[DD-r²SCAN] diamond-cubic germanium, carbon–hydrogen defect pair (C_Ge–Hᵢ), net magnetization 1 μB (q = 0), 0 μB (q = -1), metastable geometry for q = 0 (remark: it has rearranged away from the named sites): configuration coordinate displacement ΔQ for the 0/-1 transition = 3.58 amu^½ Å, max. atomic displacement, 0/-1 = 0.33 Å
[HISS] β-silicon nitride (P6₃/m, no. 176), substitutional bismuth impurity at the silicon site (Bi_Si), spin-polarized, total moment 1 μB at charge state -2 and 0 μB at charge state -3 (remark: it has rearranged away from the named sites): configuration coordinate displacement ΔQ for the -2/-3 transition = 4.05 amu^½ Å, max. atomic displacement, -2/-3 = 0.69 Å
[HSE06 hybrid DFT] HfZrO₄ (HZO) (Pc, no. 7), substitutional manganese impurity at the hafnium site (Mn_Hf), spin-polarized, total moment 2 μB at charge state +1 and 3 μB at charge state 0 (remark: the spin is unsure; may be a broken-symmetry spin state): configuration coordinate displacement ΔQ for the +1/0 transition = 3.21 amu^½ Å, max. atomic displacement, +1/0 = 0.18 Å
[DD-r²SCAN] 4H-silicon carbide (P6₃mc, no. 186), iridium interstitial defect (Irᵢ), spin-polarized, total moment 0 μB at charge state +1 and 1 μB at charge state 0: configuration coordinate displacement ΔQ for the +1/0 transition = 3.32 amu^½ Å, max. atomic displacement, +1/0 = 0.40 Å
[r2SCAN meta-GGA] monoclinic hafnium oxide (P2₁/c, no. 14), substitutional vanadium impurity at the hafnium site, spin-polarized, total moment 0 μB at charge state +1 and 1 μB at charge state 0: configuration coordinate displacement ΔQ for the +1/0 transition = 2.13 amu^½ Å, max. atomic displacement, +1/0 = 0.19 Å
[DD-r²SCAN] zincite (zinc oxide), nitrogen interstitial defect (Nᵢ), spin-polarized, total moment 2 μB at charge state +1 and 1 μB at charge state 0: configuration coordinate displacement ΔQ for the +1/0 transition = 2.60 amu^½ Å, max. atomic displacement, +1/0 = 0.15 Å
[DD-r²SCAN] low quartz (silica), vacancy on the oxygen sublattice (V_O), spin-polarized, total moment 0 μB at charge state 0 and 1 μB at charge state -1 (remark: the same atoms are lower as another defect): configuration coordinate displacement ΔQ for the 0/-1 transition = 4.57 amu^½ Å, max. atomic displacement, 0/-1 = 0.51 Å
[DD-r²SCAN] wurtzite gallium nitride, vacancy–hydrogen defect pair (V_Ga–Hᵢ), spin-polarized, total moment 1 μB at charge state -1 and 0 μB at charge state -2: configuration coordinate displacement ΔQ for the -1/-2 transition = 1.76 amu^½ Å, max. atomic displacement, -1/-2 = 0.12 Å
[HSE06 hybrid DFT] O vacancy near the SiO₂/4H-SiC(112̄0) interface, interface 1, depth 4.9 Å into a-SiO₂, 2 silicon neighbors (remark: one site in one model; a metastable level; this method missed its lab check; includes rebonding): configuration coordinate displacement ΔQ for the +1/0 transition = 14.0 amu^½ Å
[HISS] α-alumina, substitutional chromium impurity at the aluminum site (Cr_Al), spin-polarized, total moment 1 μB at charge state +2 and 2 μB at charge state +1: configuration coordinate displacement ΔQ for the +2/+1 transition = 1.43 amu^½ Å, max. atomic displacement, +2/+1 = 0.17 Å
[HSE06 hybrid DFT] H interstitial near the SiO₂–Si(110) interface, 0.0 Å into the Si from interface 2, bonded to 1 O at charge +1, bonded to 1 Si at charge -1 (remark: one site in one model; one charge is only metastable; a charge may be bound only by the small cell; its depth differs with its charge; this method missed its lab check; includes rebonding): configuration coordinate displacement ΔQ for the +1/0 transition = 5.8 amu^½ Å
[r2SCAN meta-GGA] InGaZnO4 (P2/m), vacancy of O, with its cations ordered, on the O site with 1 Ga + 3 In neighbours at a mean 2.15 Å, net spin 0 μB at charge +2 and 1 μB at charge +1, in a metastable form at charge +1 (remark: one charge is never the lowest (negative U); one charge would lose its carrier to a band): configuration coordinate displacement ΔQ for the +2/+1 transition = 3.28 amu^½ Å, max. atomic displacement, +2/+1 = 0.16 Å
[HSE06 hybrid DFT] O vacancy close to the Si(001)/HfSiO₄ interface, bottom Si(001)/a-HfSiO₄ interface #2, 5.7 Å into the a-HfSiO₄, site bonded to 2 Si (remark: one site in one model; one charge is only metastable; this method missed its lab check; includes rebonding): configuration coordinate displacement ΔQ for the +1/0 transition = 13.6 amu^½ Å
[DD-r²SCAN] wurtzite aluminum nitride (P6₃mc, no. 186), yttrium–vacancy defect pair (Y_Al–V_Al), net magnetization 1 μB (q = -2), 0 μB (q = -3), metastable geometry for q = -2: configuration coordinate displacement ΔQ for the -2/-3 transition = 2.19 amu^½ Å, max. atomic displacement, -2/-3 = 0.30 Å
[HISS] diamond cubic Si (Fd-3m), As on Si's site next to interstitial C, net spin 0 μB at charge +1 and 1 μB at charge 0, in a metastable form at charge 0: configuration coordinate displacement ΔQ for the +1/0 transition = 1.36 amu^½ Å, max. atomic displacement, +1/0 = 0.22 Å
[HSE06 hybrid DFT] hexagonal La2O3 (P-3m1), vacancy of La, net spin 0 μB at charge -1 and 1 μB at charge -2, in a metastable form at charge -2 (remark: one charge is never the lowest (negative U)): configuration coordinate displacement ΔQ for the -1/-2 transition = 4.84 amu^½ Å, max. atomic displacement, -1/-2 = 0.78 Å
[DD-r²SCAN] monoclinic zirconia, substitutional tellurium impurity at the oxygen site (Te_O), at the O site with 3 Zr neighbors (average distance 2.09 Å), spin moment 0 μB in the +2 charge state and 1 μB in the +1 charge state, with the +1 charge state in a metastable structure (remark: it has rearranged away from the named sites; one charge is never the lowest (negative U)): configuration coordinate displacement ΔQ for the +2/+1 transition = 4.48 amu^½ Å, max. atomic displacement, +2/+1 = 0.40 Å
[DD-r²SCAN] monoclinic gallium oxide, substitutional tellurium impurity at the oxygen site (Te_O), 3-coordinate O site, mean O–Ga bond length 1.91 Å, spin-only moments 1 μB (charge +3) and 0 μB (charge +2) (remark: one charge is never the lowest (negative U)): configuration coordinate displacement ΔQ for the +3/+2 transition = 4.41 amu^½ Å, max. atomic displacement, +3/+2 = 0.34 Å
[HSE06 hybrid DFT] interstitial hydrogen near the interface between amorphous HfO₂ and the underlying amorphous InGaZnO₄, d = 3.3 Å from interface 2 into a-HfO₂, bonding: 1 O (q = +1), 1 Hf + 1 In (q = -1) (remark: one site in one model; one charge is only metastable; its depth differs with its charge; this method missed its lab check; includes rebonding): configuration coordinate displacement ΔQ for the +1/-1 transition = 9.9 amu^½ Å
[HISS] hafnon (hafnium silicate), vacancy on the silicon sublattice (V_Si), spin-polarized, total moment 3 μB at charge state +1 and 2 μB at charge state 0 (remark: the same atoms are lower as another defect; the spin is unsure): configuration coordinate displacement ΔQ for the +1/0 transition = 3.52 amu^½ Å, max. atomic displacement, +1/0 = 0.18 Å
[HSE06 hybrid DFT] interstitial hydrogen near the interface between amorphous HfO₂ and the underlying amorphous InGa₃Zn₂O₈, 1.1 Å from interface 1 in a-InGa₃Zn₂O₈, bonded to 1 O for q = +1 and to 2 Zn for q = -1 (remark: one site in one model; one charge is only metastable; this method missed its lab check; includes rebonding): configuration coordinate displacement ΔQ for the +1/-1 transition = 19.4 amu^½ Å
[DD-r²SCAN] sinoite (disilicon dinitride oxide), substitutional aluminum impurity at the silicon site (Al_Si), spin-polarized, total moment 2 μB at charge state +1 and 1 μB at charge state 0: configuration coordinate displacement ΔQ for the +1/0 transition = 1.27 amu^½ Å, max. atomic displacement, +1/0 = 0.11 Å
[HSE06 hybrid DFT] C (Fd-3m), F on C's site, net spin 1 μB at charge +2 and 0 μB at charge +1 (remark: may be a broken-symmetry spin state): configuration coordinate displacement ΔQ for the +2/+1 transition = 2.11 amu^½ Å, max. atomic displacement, +2/+1 = 0.46 Å
[HSE06 hybrid DFT] interstitial H near the interface of amorphous Al2O3 on amorphous InGa3Zn2O8, 6.4 Å into the amorphous InGa3Zn2O8 from interface 1, bonded to 1 O at charge +1, bonded to 2 Zn at charge -1 (remark: one site in one model; one charge is only metastable; the glass itself may hold the carrier; this method missed its lab check; includes rebonding): configuration coordinate displacement ΔQ for the +1/-1 transition = 12.2 amu^½ Å